KAcFe2O6 [Fm-3m] by r2SCAN+U -> crystallographic density Dx 6.72 g/cm³, D(EF) 0.151 per eV per atom
ScAu8 [I4/mmm] by r2SCAN meta-GGA -> crystallographic density Dx 16.81 g/cm³, atomisation energy per atom 3.76 eV/atom, D(EF) 0.40 per eV per atom
SrGeTeO6 [P312] by DFT (PBE) -> crystallographic density Dx 5.06 g/cm³, signed distance to the hull of all other phases (positive above) -63 meV per atom, atomisation energy per atom 4.72 eV/atom
SeOF2 [Pca2_1] by r2SCAN+D4 -> crystallographic density Dx 3.50 g/cm³, signed distance to the hull of all other phases (positive above) -42 meV per atom
BaTa2O6 [Pbam] by DFT (PBE) -> crystallographic density Dx 7.71 g/cm³, signed distance to the hull of all other phases (positive above) -46 meV per atom, atomisation energy per atom 7.11 eV/atom [lab value: BaTa2O6 (hexagonal, P6/mmm): density 7.65 g/cm³ (experimental density)]
Cs2HgFeCl6 [Fm-3m] by r2SCAN+rVV10 -> crystallographic density Dx 4.39 g/cm³, signed distance to the hull of all other phases (positive above) 47 meV per atom, atomisation energy per atom 3.09 eV/atom, D(EF) 0.06 per eV per atom
RbAg3Te2 [P-1] by r2SCAN+rVV10 -> crystallographic density Dx 6.55 g/cm³, atomisation energy per atom 3.01 eV/atom
MnSnO4 [I41md] by r2SCAN+rVV10 -> crystallographic density Dx 6.22 g/cm³, signed distance to the hull of all other phases (positive above) 66 meV per atom, atomisation energy per atom 5.00 eV/atom
TlCuMn2Se3 [Cmme] by r2SCAN meta-GGA -> crystallographic density Dx 6.22 g/cm³, signed distance to the hull of all other phases (positive above) 76 meV per atom, atomisation energy per atom 3.48 eV/atom
NbCrB4 [Cmmm] by r2SCAN meta-GGA -> crystallographic density Dx 6.07 g/cm³, signed distance to the hull of all other phases (positive above) 114 meV per atom, atomisation energy per atom 6.24 eV/atom, D(EF) 0.32 per eV per atom
RbNaPtC2 [P21/m] by r2SCAN+rVV10 -> crystallographic density Dx 5.05 g/cm³, signed distance to the hull of all other phases (positive above) 50 meV per atom, atomisation energy per atom 4.79 eV/atom
LaIr2P2 [C2] by DFT (PBE) -> crystallographic density Dx 10.29 g/cm³, signed distance to the hull of all other phases (positive above) 9 meV per atom, atomisation energy per atom 6.20 eV/atom, D(EF) 0.37 per eV per atom
NaYHg2O4 [C2/m] by r2SCAN meta-GGA -> crystallographic density Dx 7.49 g/cm³, signed distance to the hull of all other phases (positive above) -18 meV per atom, atomisation energy per atom 3.95 eV/atom
Ti(SeO3)2 [P-3] by r2SCAN+rVV10 -> crystallographic density Dx 4.01 g/cm³, signed distance to the hull of all other phases (positive above) 46 meV per atom, atomisation energy per atom 4.68 eV/atom
HfTa4Si [P3m1] by r2SCAN meta-GGA -> crystallographic density Dx 14.62 g/cm³, atomisation energy per atom 7.19 eV/atom, D(EF) 0.86 per eV per atom
CsScBr3 [P6_3/mmc] by r2SCAN+rVV10 -> crystallographic density Dx 4.36 g/cm³, signed distance to the hull of all other phases (positive above) -3 meV per atom, atomisation energy per atom 3.83 eV/atom, D(EF) 0.38 per eV per atom
O2-LiCoO2 [P63mc] by r2SCAN meta-GGA -> crystallographic density Dx 5.07 g/cm³, signed distance to the hull of all other phases (positive above) 21 meV per atom, atomisation energy per atom 4.73 eV/atom [lab value: LiCoO2 (layered rhombohedral, R-3m): density 5.05 g/cm³]
CaCN2 [R-3m] by r2SCAN+rVV10 -> crystallographic density Dx 2.32 g/cm³, signed distance to the hull of all other phases (positive above) -451 meV per atom, atomisation energy per atom 5.94 eV/atom [lab value: density 2.29 g/cm³ (trigonal, 293 K)]
VRuP [Pnma] by r2SCAN meta-GGA -> crystallographic density Dx 7.65 g/cm³, atomisation energy per atom 5.58 eV/atom, D(EF) 0.27 per eV per atom
NaCu2P [Cmcm] by r2SCAN meta-GGA -> crystallographic density Dx 4.75 g/cm³, signed distance to the hull of all other phases (positive above) 31 meV per atom, atomisation energy per atom 3.35 eV/atom, D(EF) 0.30 per eV per atom
BaZrO3 [Pnma] by r2SCAN meta-GGA -> crystallographic density Dx 5.88 g/cm³, atomisation energy per atom 6.68 eV/atom [lab value: BaZrO3 (cubic, Pm-3m): density 6.26 g/cm³ (theoretical density)]
LiFeNiGe [F-43m] by r2SCAN meta-GGA -> crystallographic density Dx 6.77 g/cm³, atomisation energy per atom 3.83 eV/atom, D(EF) 0.192 per eV per atom
UO2F2 [R-3m] by r2SCAN+rVV10 -> crystallographic density Dx 6.67 g/cm³, signed distance to the hull of all other phases (positive above) -96 meV per atom, atomisation energy per atom 6.16 eV/atom [lab value: density 6.37 g/cm³ (computed from X-ray data)]
Er2Rh3Si [R-3m], no spin by DFT (PBE) -> crystallographic density Dx 10.81 g/cm³, D(EF) 0.55 per eV per atom
Co4NiPd [Amm2] by r2SCAN meta-GGA -> crystallographic density Dx 9.68 g/cm³, signed distance to the hull of all other phases (positive above) 60 meV per atom, atomisation energy per atom 4.57 eV/atom, D(EF) 0.56 per eV per atom
K2OsO2Cl4 [I4/mmm] by r2SCAN meta-GGA -> crystallographic density Dx 3.44 g/cm³, signed distance to the hull of all other phases (positive above) 11 meV per atom, atomisation energy per atom 3.78 eV/atom [lab value: density 3.4 g/cm³ (tetragonal, single crystal)]
AgAs [P2_12_12_1] by r2SCAN+rVV10 -> crystallographic density Dx 7.34 g/cm³, signed distance to the hull of all other phases (positive above) 116 meV per atom, atomisation energy per atom 3.00 eV/atom
Cs2HgZnF6 [Fm-3m] by r2SCAN+rVV10 -> crystallographic density Dx 6.46 g/cm³, signed distance to the hull of all other phases (positive above) -4 meV per atom, atomisation energy per atom 3.46 eV/atom
LiReF8 [P4/nnc] by r2SCAN meta-GGA -> crystallographic density Dx 4.75 g/cm³, signed distance to the hull of all other phases (positive above) 86 meV per atom, atomisation energy per atom 3.96 eV/atom
PtTiF6 [R-3] by r2SCAN meta-GGA -> crystallographic density Dx 5.42 g/cm³, signed distance to the hull of all other phases (positive above) 98 meV per atom, atomisation energy per atom 4.57 eV/atom
SrRh2Ge2 [I4/mmm] by r2SCAN meta-GGA -> crystallographic density Dx 7.64 g/cm³, atomisation energy per atom 4.94 eV/atom, D(EF) 0.27 per eV per atom
RbAu [Fm-3m] by DFT (PBE) -> crystallographic density Dx 5.18 g/cm³, atomisation energy per atom 2.17 eV/atom [lab value: RbAu (CsCl type, Pm-3m): density 6.78 g/cm³]